DFT results

Crystal, Space group, Case, Method, Result
Cu1 F1, I4/mmm, -, vdW-DF, electronic density of states near the Fermi level (within about 0.2 eV) 0.565 states/eV per atom; average band velocity magnitude at EF 1.711 10⁵ m/s; highest spin magnetic moment among all atomic sites 0.000 Bohr magnetons
Co1 Mo2, Fm-3m, -, WC, electronic density of states near the Fermi level (within about 0.2 eV) 1.295 states/eV per atom; average band velocity magnitude at EF 3.357 10⁵ m/s
Ag2 P1 Se1, R-3m, -, PBE+D3, electronic density of states near the Fermi level (within about 0.2 eV) 0.520 states/eV per atom; average band velocity magnitude at EF 7.037 10⁵ m/s
TaNb2CN2, Imm2, -3% biaxial strain in the (001) plane, PBEsol, electronic density of states near the Fermi level (within about 0.2 eV) 0.305 states/eV per atom; energy difference ΔE with respect to the unstrained lattice 38.04 meV atom⁻¹; average in-plane stress (σxx + σyy)/2 (tensile > 0) -19.61 GPa
Cu, Fm-3m, at p = 2.5 GPa, PBE+D3(BJ), electronic density of states near the Fermi level (within about 0.2 eV) 0.292 states/eV per atom; average band velocity magnitude at EF 11.08 10⁵ m/s
N1 Ta1, P63/mmc, -, PBEsol, electronic density of states near the Fermi level (within about 0.2 eV) 0.253 states/eV per atom; average band velocity magnitude at EF 4.896 10⁵ m/s
Ga2NSb, P3m1, at 5 GPa, WC, electronic density of states near the Fermi level (within about 0.2 eV) 0.232 states/eV per atom; average band velocity magnitude at EF 9.374 10⁵ m/s
YNi2B2C, I4/mmm, "+3% biaxial strain in the (110) plane, other dimensions held", PBEsol, electronic density of states near the Fermi level (within about 0.2 eV) 0.505 states/eV per atom; energy difference ΔE with respect to the unstrained lattice 25.84 meV atom⁻¹; average in-plane stress (σxx + σyy)/2 (tensile > 0) 12.22 GPa